## Al2 As4 B1 Ga1 (space group No. 6)
DFT-r2SCAN results
lowest zone-center optical phonon frequency (negative if imaginary): 86.30 cm^-1

## Au1 Pt1 Ti2 (space group No. 65)
HISS results
electronic DOS in a window of about ±0.2 eV centered on the Fermi energy: 0.697 states/eV per atom
avg. Fermi velocity vF: 4.784 10⁵ m/s

## niobium monoxide (space group No. 221), uniaxial strain ε = -1% along [111]
PET-MAD-S 1.6 (machine-learned potential) results
energy relative to the unstrained structure: 0.828 meV per atom
uniaxial tensile stress (negative in compression): -2.181 GPa

## Bi1 Cr1 O4 (space group No. 15)
DFT-PBEsol results
remark: doubtful: it relaxed to a cell whose proportions differ from the given one's by over 8%
volume per atom: 12.5 Å³/atom

## Al3 Bi2 Ga1 P2 (space group No. 160), +0.75% equibiaxial strain in (0001)
MACE-MPA-0 (machine-learned potential) results
lowest zone-center optical phonon frequency (negative if imaginary): 34.91 cm^-1

## Ag2 Na1 Rb1 Te2 (space group No. 164)
DFT-r2SCAN results
hole conductivity effective mass (directional harmonic mean): 0.197 m_e

## Nb1 Ru6 Ti1 (space group No. 123)
vdW-DF-C09 results
electronic DOS in a window of about ±0.2 eV centered on the Fermi energy: 1.180 states/eV per atom

## Lu1 O6 Sb1 Ti1 (space group No. 149)
vdW-DF2 results
electron effective mass m*: 0.70 m_e

## Br6 In2 Ra1 (space group No. 146)
HSE06+D3(BJ) results
volume per atom: 37.7 Å³/atom

## Y3Ag2Al (space group P-3m1)
LAK results
remark: doubtful: it includes the strain energy of another functional's geometry
heat of formation: -0.30 eV atom⁻¹

## Ga2 Sn1 Zn2 (space group No. 164)
PET-OMat-S (machine-learned potential) results
lowest zone-center optical phonon frequency (negative if imaginary): 65.30 cm^-1

## wurtzite BAs (space group P63mc), -4.5% uniaxial strain along [0001], other dimensions held
DFT-r2SCAN results
computed minimum direct band gap: 1.981 eV
lab value: unstrained BAs (F-43m): smallest direct gap = 4.12 eV (298 K, ellipsometry)